At the HSE level, CaMgZn2Al [#119] (biaxial ε_∥ = -0.75%, (001) plane) shows a volume of 21.1 Å³/atom.